DFT results

## rock-salt NY
WC results
remark: doubtful: the gap is so narrow that the bands may be crossed or inverted
calculated bandgap: 0.09 eV
experimental value: band gap = 1.5 eV

## cubic O3SnTi
WC results
ΔHf: -2.29 eV/atom